At the r2SCAN level, the (100) surface of YbAu3 (Pmmn) (7.4 Å film) (remark: doubtful) shows an average distance from each atom to its closest neighbor of 2.934 Å, a distance between the top and bottom atomic planes of the slab of 5.011 Å and a shortest nearest-neighbor distance of 2.866 Å.
According to TPSS, a cubic PtS2(0 0 1) slab (Fd-3m, cubic) (t_film = 10.0 Å) has an electron affinity of 5.2 eV.
According to HSE06, a neutral Ti vacancy (Vac_Ti) (site 4 of 5) in monoclinic Ti5V3C4 (Cm, monoclinic) (36 atoms/cell) has a N(E) within ~0.4 eV of E_F of 0.468 states/eV per atom.
At the HSE06 level, an orthorhombic Cd4HgS5(1 0 0) slab (Imm2, orthorhombic) (t_film = 8.3 Å) shows an electron affinity of 4.1 eV.